{"compound": "VWN2", "space_group": "P4/mmm, #123", "system": "lattice parameters set to TiWN2 values", "method": "GGA-PBE", "density of states within about 0.2 eV of the Fermi level [states/eV per atom]": 0.755, "mean Fermi velocity [10⁵ m/s]": 4.107, "spin polarisation near the Fermi level [%]": 18.47, "largest spin moment on one atom [μB]": 1.145}
{"compound": "Ti2PdNiSi4", "space_group": "Pm, #6", "system": "pressurized to 1.5 GPa", "method": "GGA-PBEsol", "density of states within about 0.2 eV of the Fermi level [states/eV per atom]": 0.447}
{"compound": "NbSSe", "system": "sheet", "method": "GGA-PBE", "density of states within about 0.2 eV of the Fermi level [states/eV per atom]": 0.935, "mean in-plane Young's modulus of the sheet [N/m]": 84.37}
{"compound": "AlCoPtNi", "space_group": "Pmmm, #47", "system": "under uniaxial strain of +2% in the [001] direction, other dimensions fixed", "method": "GGA-PBE", "density of states within about 0.2 eV of the Fermi level [states/eV per atom]": 1.011, "mean Fermi velocity [10⁵ m/s]": 2.231, "spin polarisation near the Fermi level [%]": -73.22, "largest spin moment on one atom [μB]": 1.403}
{"compound": "Ti3AlSi", "space_group": "Pm-3m, #221", "method": "r²SCAN", "density of states within about 0.2 eV of the Fermi level [states/eV per atom]": 0.772}
{"compound": "Sc2MnS4Cl2", "space_group": "I4/mmm, #139", "system": "+1.5% [110]/[001] shear strain", "method": "PW91", "density of states within about 0.2 eV of the Fermi level [states/eV per atom]": 0.546, "largest spin moment on one atom [μB]": 3.260}
{"compound": "CuAu-I-type MnPd", "method": "r²SCAN", "remark": "not the ground state; doubtful", "density of states within about 0.2 eV of the Fermi level [states/eV per atom]": 0.278}
{"compound": "RuWO5", "space_group": "Amm2, #38", "system": "+3.38% [010]/[001] shear strain", "method": "AM05", "density of states within about 0.2 eV of the Fermi level [states/eV per atom]": 0.246}